| formula | symmetry | theory | remark | average high-frequency dielectric constant | zero-frequency electronic refractive index (directional average) |
|---|---|---|---|---|---|
| MgCdTe2 | P3m1 | GGA-PBEsol | doubtful | 6.923 | 2.631 |
| Os<sub>3</sub>RuP<sub>8</sub> | No. 12 | GGA-PBEsol | doubtful | 18.30 | 4.278 |
| TiGeSi2O8 | C2 | AM05 | - | 2.673 | 1.635 |
| SnSi<sub>5</sub> | No. 8 | GGA-PBE | doubtful | 14.52 | 3.811 |
| VCoSi | No. 216 | GGA-PBE | doubtful | 28.26 | 5.316 |
| chalcopyrite MgGeP<sub>2</sub> | - | GGA-PBEsol | doubtful | 9.682 | 3.111 |
| Mg3Zn3TeSe5 | P31m | GGA-PBEsol | - | 6.205 | 2.491 |
| GaVC2 | P63mc | PW91 | doubtful | 19.53 | 4.420 |